crystal, symmetry, method, clamped-ion dielectric permittivity ε(∞), ε_ion, refractive index, linear birefringence, below-bandgap Fresnel reflectance, electronic polarizability [Å³ per formula unit]
Ir1 Sb2, "P2₁/c, monoclinic", r²SCAN, 21.1, 8.34, 4.60, 0.266, 0.413, 13.9